Task: estimate the r²SCAN result for SrCa3Cu2O6 (space group Cm).
Answer: elastic constant (C44) 48.4 GPa, elastic constant (C55) 56.6 GPa, elastic constant (C66) 97.1 GPa, elastic constant (C15) 25.7 GPa, elastic constant (C25) 17.3 GPa and elastic constant (C35) -6.9 GPa

Q: What does r²SCAN give for La$_{8}$Ir$_{4}$In (space group C2/m, monoclinic)?
A: The resistivity times mean free path along worst axis is 40.6 ×10⁻¹⁶ Ω m².

Q: What does r²SCAN give for Sr$_{2}$Zn$_{5}$Ge$_{3}$ (space group P4mm, tetragonal)?
A: The shear modulus is 41.3 GPa, the Young's modulus is 102 GPa, the Poisson ratio is 0.24, the density is 6.00 g/cm³, the hydrostatic bulk modulus is 64.6 GPa and the universal anisotropy index is 0.05.

Task: estimate the r²SCAN+rVV10 result for W3MoTe2Se2S4 (space group P3m1) (remark: metallic, and in good metals electrons carry most of the heat).
Answer: bulk over shear modulus 1.46, longitudinal sound speed 3.58 km/s, transverse sound speed 2.15 km/s, mean sound speed 2.37 km/s, Debye temperature 259 K and minimum lattice thermal conductivity 0.59 W/(m K)

Task: estimate the r²SCAN result for Hf$_{2}$TiNiPd$_{3}$As$_{4}$ (space group Pm, monoclinic).
Answer: mean Bader basin volume (Hf) 13.6 Å³, mean Bader basin volume (Ti) 10.6 Å³, mean Bader basin volume (Ni) 12.9 Å³, mean Bader basin volume (Pd) 18.1 Å³ and mean Bader basin volume (As) 20.7 Å³

Q: What does r²SCAN give for Mg$_{4}$In$_{7}$Sn (space group P$\bar{1}$, triclinic)?
A: The width of hyperbolic range is 0.00 eV and the mean interband ε2 from 800 to 2500 nm is 101.

Task: estimate the r²SCAN result for ScMnIn$_{5}$ (space group P4/mmm, tetragonal).
Answer: electrons per atom (filled shells, In 5p) 2.1 and band centre from the Fermi level (filled shells, In 5p) -3.42 eV

Q: What does r²SCAN give for Ca$_{2}$YCu$_{9}$ (space group P6$_{3}$/mmc, hexagonal)?
A: The resistivity times mean free path along worst axis is 19.2 ×10⁻¹⁶ Ω m².